First-principles data

V_O–N complex near the a-Al2O3/bixbyite In2O3(001) interface, 4.7 Å into the bixbyite In2O3 from interface 1 by HSE06 (remark: one site in one model) → net magnetic moment (spin only) in charge state 0 1 Bohr magnetons, minimum bond length at the N atom (N–In bond), charge state 0 2.14 Å, net atomic charge on the N atom from IAO population analysis, charge state 0 -0.70 e, highest Hirshfeld atomic spin density, on N, q = 0 0.71 Bohr magnetons
one He atom on unsupported pristine monolayer WS2 in the 1H phase, at the transition state for passing through by r2SCAN+rVV10 → net spin moment 0.00 Bohr magnetons
P on Si's site with added H near the interface of HfO2/SiO2 on Si0.75Ge0.25(001) strained to Si, 3.1 Å into the Si0.75Ge0.25 from interface 1, the upper (001) face of Si0.75Ge0.25 against SiO2 by HSE06 (remark: one site in one model; the passivant doesn't stay bonded at the defect) → net magnetic moment (spin only) in charge state 0 0.00 Bohr magnetons
V_O + 2 N (replacing 2 O beside the vacancy) near the a-InGaZnO4/a-SiO2 interface (model no. 2), 6.6 Å into the amorphous InGaZnO4 from interface 1 by HSE06 (remark: one site in one model) → net magnetic moment (spin only) in charge state 0 0.00 Bohr magnetons
Si vacancy near the interface of coherently strained Si0.75Ge0.25 on a Si(001) substrate, 3.4 Å into the Si0.75Ge0.25 from interface 1, at a site bonded to 4 Si by HSE06 (remark: one site in one model) → net magnetic moment (spin only) in charge state -1 1 Bohr magnetons, shortest Si-Si distance across the vacancy in charge state -1 2.82 Å, highest Hirshfeld atomic spin density, on Si, q = -1 0.22 Bohr magnetons
O-vacancy defect near the interface of an amorphous Al2O3 film on amorphous InGaZnO4, 6.4 Å into the amorphous InGaZnO4 from interface 1, at a site bonded to 2 In + 2 Zn by HSE06 (remark: one site in one model) → net magnetic moment (spin only) in charge state +1 1 Bohr magnetons, shortest interatomic distance across the vacant site, Zn-In, for charge state q = +1 3.16 Å, highest Hirshfeld atomic spin density, on In, q = +1 0.16 Bohr magnetons
interstitial hydrogen near the interface between amorphous Al2O3 and the underlying amorphous In3GaZn2O8, 0.2 Å into the amorphous Al2O3 from interface 2, bonded to 1 O at charge +1, bonded to 1 Ga at charge -1 by HSE06 (remark: one site in one model; the H stays a proton, with its electrons on the stack's own atoms) → net magnetic moment (spin only) in charge state 0 1 Bohr magnetons, minimum bond length at the H atom (H–O bond), charge state 0 0.984 Å, net atomic charge on the H atom from IAO population analysis, charge state 0 0.33 e, highest Hirshfeld atomic spin density, on Ga, q = 0 0.40 Bohr magnetons
an O vacancy near the interface of HfO2/SiO2 on Si(001), 2.1 Å into the amorphous SiO2 from interface 2, the first interface of SiO2 with HfO2, at a site bonded to 2 Si by HSE06 (remark: one site in one model) → net magnetic moment (spin only) in charge state 0 0.00 Bohr magnetons, shortest Si-Si distance across the vacancy in charge state 0 2.38 Å